Simulation summary

At the r2SCAN meta-GGA level, scandium nickel silicide (ScNi2Si2) (space group #139) shows a formation energy per atom of -0.81 eV/atom.
According to r2SCAN, for the best-conducting or the mean polarisation, Zr5Si3C (space group P63/mcm) (remark: above a zero of ε1 at 1.00 eV that is too damped to count) has a first plasmon energy Ep (best-conducting or mean polarisation) of 17.62 eV.